DFT results

1. Ir3In2Al (P4/mmm), +3.6% biaxial strain in the (001) plane: PBEsol lowest optical phonon at the zone centre (negative if imaginary) 64.89 cm⁻¹
2. TiSi (Cmcm, No. 63): HSE06 lowest optical phonon at the zone centre (negative if imaginary) 189.0 cm⁻¹
3. AlIn2As3 (Imm2, No. 44): r²SCAN lowest optical phonon at the zone centre (negative if imaginary) 57.33 cm⁻¹, mean lattice thermal conductivity at 300 K 18.59 W/(m K), mean lattice thermal conductivity at 300 K with a single isotope of each element 18.62 W/(m K)
4. Al2Te5 (Cmc21, No. 36): PET-OMat-S+D3(BJ) (machine-learned potential) lowest optical phonon at the zone centre (negative if imaginary) 19.28 cm⁻¹
5. Al2In5P4As3 (R3m, No. 160), ε_biax = +2.4% in the (0001) plane, all other strains zero: PET-OMAD-S+D3(BJ) (machine-learned potential) lowest optical phonon at the zone centre (negative if imaginary) 28.96 cm⁻¹
6. Pd5Sn (R32): PET-OMat-S (machine-learned potential) lowest optical phonon at the zone centre (negative if imaginary) 63.84 cm⁻¹
7. PbZrCaSrO6 (R3, No. 146), +1.6% axial strain along [1-100] at fixed cross-section: r²SCAN lowest optical phonon at the zone centre (negative if imaginary) 100.3 cm⁻¹, mean electronic relative permittivity 4.599, long-wavelength refractive index (mean over directions) 2.145
8. ordered SrS0.25Se0.75 (Pmmm, No. 47): r²SCAN+D3(BJ) lowest optical phonon at the zone centre (negative if imaginary) 72.08 cm⁻¹, mean electronic relative permittivity 4.621, long-wavelength refractive index (mean over directions) 2.150